First-principles data

## gas-phase reaction AlH2Cp → AlHCp + H
r2SCAN+rVV10//PBE0-D3(BJ) results
remark: not checked against measurements
reaction enthalpy at 298 K: 314.8 kJ/mol